{"formula": "PbCd2STe2", "sg": "Imm2, #44", "xc": "evGW0@r²SCAN", "calculated smallest valence-to-conduction band gap at the same k-point [eV]": 1.927}